Calculated properties

Q: What does harmonic transition-state theory on r2SCAN+rVV10//rev-vdW-DF2 give for the reaction Ru(cymene)(chd)* → Ru(cyclo[C(CH(CH3)2)CHCHC(CH2)CHCH])(chd)* + H* on Ru(0001) precovered with 10.1 H per nm² (1.59 nm² cell, chd: 1,3-cyclohexadiene, cymene: p-cymene) (remark: the same calculation in rev-vdW-DF2 missed its lab check on clean surfaces' barriers; the search may have missed a lower arrangement of the layer; any barrier to entering the layer is left out; may be too fast, as any rise to the separated fragments isn't counted)?
A: The log₁₀ of the reaction probability per gas-surface collision at 300 °C, without blocking by the layer is 0.0.

Task: estimate the harmonic transition-state theory on r2SCAN+rVV10//rev-vdW-DF2 result for MoO₂Br₂* dissociation to MoOBr₂* + O* on Br/Mo(110) with 5.3 Br atoms/nm² (1.12 nm² cell) (remark: the same calculation in rev-vdW-DF2 missed its lab check on clean surfaces' barriers; the saddle has no imaginary mode on a rigid slab; the layer rearranges into a higher form than its reference, and a lower one may exist; may be too fast, as any rise to the separated fragments isn't counted).
Answer: log₁₀ of the reaction probability per gas-surface collision at 300 °C, without blocking by the layer 0.0